- osmium (Os) (space group No. 194), free-standing wire, 2.12 nm across and running along [2$\bar{1}$$\bar{1}$0],, 69 atoms per period: DFT (r2SCAN) (remark: not checked against measurements) energy per atom relative to the bulk crystal at 0 K 0.614 eV/atom, excess energy per unit nominal surface area at 0 K 3.71 J/m^2
- tantalum nitride (TaN) (space group No. 187), unsupported 1.3-nm-thick nanosheet with (0001) faces, made, 9 atomic layers, symmetric Ta termination: PBEsol on rescaled r2SCAN geometries (remark: not checked against measurements) formation energy per atom relative to the bulk compound at 0 K (chemical potential of excess atoms taken from tantalum metal) 0.350 eV/atom, excess energy normalised by nominal surface area (T = 0 K, extra atoms referred to tantalum metal) 3.41 J/m^2
- Au (space group Fm-3m), free-standing 0.87 nm diameter [100] nanowire, 14 atoms per repeat: DFT (r2SCAN) (remark: not checked against measurements; partly reconstructed from the ideal cut) energy per atom relative to the bulk crystal at 0 K 0.592 eV/atom, excess energy per unit nominal surface area at 0 K 1.18 J/m^2
- PtAl (space group No. 198), unsupported 0.24-nm-thick nanosheet with (100) faces, made, 2 atomic layers thick, both Al/Pt surface layers 0.92 Å above the subsurface Al/Pt layer as cut: PBEsol on rescaled r2SCAN geometries (remark: not checked against measurements) energy per atom relative to the bulk crystal at 0 K 1.099 eV/atom, excess energy per unit nominal surface area at 0 K 1.49 J/m^2